Simulation summary

Ni in an interstitial position (Ni_i) in cubic gallium(III) arsenide (net magnetization 1 μB (q = +1), 0 μB (q = 0), metastable geometry for q = 0) was studied in HISS (remark: such values missed their lab check), where its vertical optical ionization energy, electron to the conduction band, initial charge state 0 equals 0.98 eV, its photon energy of vertical emission on hole capture at charge 0, if radiative equals 0.73 eV and its vertical absorption energy for exciting a valence band electron to the defect at charge +1 equals 1.69 eV. The band of the torsion of OH bonded to Si (one mode per cell) at the reacting site after the step O-H* + O-Hf(C5H5)(NMe2)2* → (O)2Hf(C5H5)(NMe2)* + HNMe2 (earlier: HfCp(NMe2)3 binds at O-H and loses NMe2 as HNMe2) on a-SiO2 surface at a coverage of 4.1 OH/nm² (lateral cell size 1.5 nm²) was studied in PBEsol (remark: not checked against measurements; one small patch, and a learned potential made the glass; the product may have lower forms; rough, from few k-points), where its per-cell infrared absorption intensity summed over x and y in the surface plane equals 31 km/mol. Within HSE06 on r2SCAN geometries, an O atom (bonded to 1 In, 1 Ga and 1 Zn; 3.32 Å from the defect) at interstitial H (charge -1; as a hydroxyl; nearest metals Zn at 2.4 Å, Ga at 2.5 Å, Ga at 2.5 Å, In at 2.7 Å and Zn at 3.2 Å) in amorphous InGaZnO4 (remark: such values missed their lab check; a learned potential made the glass; metals trap two of the electrons, and in HSE06 such forms are almost never as stable as charge +1; includes a lasting rearrangement of the glass) is found to have a ¹⁷O C_Q of 4.88 MHz. Within r2SCAN with HSE06 band edges + a polaron self-interaction correction, H incorporated on the O sublattice (H_O) in PZT 50/50 (Pb2ZrTiO6) (space group #160) (Wyckoff position 9b, coordinated by 1 Ti and 1 Zr at 2.05 Å on average) (remark: a charge may not be stable; the host's gap is unsure; the carriers probably lie mostly on the host's atoms; this method missed its lab check) is found to have a (+/0) thermodynamic transition level above the valence band edge of 3.23 eV and a (+/0) thermodynamic transition level below the conduction band edge of 0.65 eV. Within transition-state theory on HSE06-D3(BJ)//r2SCAN+rVV10, the reaction SiH2* → SiH* + H* (decomposition of an adsorbed fragment; the group's H moves to a surface Si atom that is two bonds from its site) bridging the two atoms of one dimer (Si and Si) on otherwise adsorbate-free Si(001) 2×1 surface with one Ge atom in the subsurface directly under the adsorption site (2.36 nm² slab cell) (remark: r2SCAN+rVV10 missed its lab check on barriers; the path was followed in a higher electronic state) is found to have a lg(k/s⁻¹) at 400 °C of 4.7, a lg(k/s⁻¹) at 600 °C of 6.6, a lg(k/s⁻¹) at 800 °C of 7.8 and a lg(k/s⁻¹) at 1000 °C of 8.6. the breakup of the free negative ion InClBr⁻ into InBr⁻ and Cl fragments was studied in ωB97M-V//ωB97X-D3(BJ) (remark: not checked against measurements), where its dissociation energy (T = 0 K) equals 4.70 eV. Within r2SCAN, an In atom (bonded to 5 O and 1 H; to 6 O without the defect; 2.22 Å from the defect) at an O vacancy holding one H (charge +1; as H on metal; the missing O was bonded to 3 In and 1 Ga; nearest metals Ga at 1.8 Å, In at 2.2 Å, In at 2.3 Å, In at 2.3 Å and In at 3.4 Å) in non-crystalline In–Ga–Zn oxide with [In]:[Ga]:[Zn] = 5:1:3 (remark: such values missed their lab check, which had only other elements; a learned potential made the glass) is found to have a ¹¹⁵In NMR quadrupolar coupling parameter C_Q of 260 MHz and an EFG asymmetry parameter η of 0.75. the gas-phase dissociative electron attachment e⁻ + POI → PO + I⁻ was studied in r2SCAN-D4//ωB97X-D3(BJ) (remark: not checked against measurements), where its E_th (thermochemical, 0 K) equals -0.53 eV. the unimolecular decomposition of SiOFBr(g) to SiFBr(g) and O(g) was studied in B2GP-PLYP-D3(BJ)//ωB97X-D3(BJ) (remark: not checked against measurements), where its D_0 equals 5.41 eV. a Si dangling bond (backed by three O) near the interface of nitrided SiO2 on Si(110) (6.1 Å into the amorphous SiO2 from interface 1) was studied in HISS (remark: one site in one model; shallow levels aren't counted), where its stable defect charge at E_F − E_V = 0, with E_V that of Si equals 1 e and its equilibrium charge state at E_F = E_C in Si equals 0.00 e. the gas-phase reaction [Y(OtBu)3]2 → 2 Y(OtBu)3 was studied in PBE0-D3(BJ) (remark: not checked against measurements), where its ΔH_diss at 298 K equals 294.0 kJ/mol and its entropy change of the reaction at 298 K and 1 bar equals 273 J/(mol K). Within r2SCAN+rVV10, a freestanding (010)-oriented monoclinic Hf0.5Zr0.5O2 (P21/c) thin film with a thickness of 12 cation layers (Hf and Zr alternating from plane to plane, clean and uncapped) (remark: not checked against measurements) is found to have a ⟨d_M–O⟩ for μ_2-O at the lower-E_vac surface of 1.98 Å, an average Bader charge Q_B of oxygen with 2 neighbouring cations at the face where the vacuum level is lower of -1.24 e, a ⟨d_M–O⟩ for μ_4-O at the lower-E_vac surface of 2.23 Å and an average Bader charge Q_B of oxygen with 4 neighbouring cations at the face where the vacuum level is lower of -1.37 e. Sb on In's site in bixbyite In2O3 (space group Ia-3) (S6-symmetric In site, charge +2, no free-carrier scattering, 1e20 defects/cm³) was studied in HSE06 (partly with r2SCAN force constants) + T-matrix and Boltzmann transport (remark: the same calculation in r2SCAN missed its lab check on dopants that give free carriers), where its lattice thermal conductivity at 300 K with defect scattering from the mass difference only equals 12.7 W/mK. Within harmonic transition-state theory on r2SCAN+rVV10//rev-vdW-DF2, SiF* dissociation to F* and Si* on the Ir(211) surface (remark: the same calculation in rev-vdW-DF2 missed its lab check on barriers) is found to have a log10(k_1/s⁻¹), forward step, T = 200 °C of -9.8, a log10(k_1/s⁻¹), forward step, T = 300 °C of -5.8, a log10(k_1/s⁻¹), forward step, T = 400 °C of -3.0 and a log10 of the backward rate constant in site⁻¹ s⁻¹ at 300 °C and unit coverages of 5.2. Within HSE06, Ni_i migration in polar orthorhombic hafnia (space group #29) (path: the lowest for long-range travel along one line, charge +2) (remark: not checked against measurements) is found to have a migration energy ΔE_m of 2.46 eV and a migration volume (positive if pressure raises the barrier) of -0.4 Å³. yttrium tetraboride (YB4) (space group #127) (after r2SCAN structural relaxation) was studied in HSE06, where its G/A (ballistic) across (001) equals 0.314 ×10¹⁵ S/m², its G/A (ballistic) across (100) equals 0.196 ×10¹⁵ S/m², its G/A (ballistic) across (110) equals 0.191 ×10¹⁵ S/m², its G/A (ballistic) across (101) equals 0.285 ×10¹⁵ S/m² and its G/A (ballistic) across (111) equals 0.266 ×10¹⁵ S/m².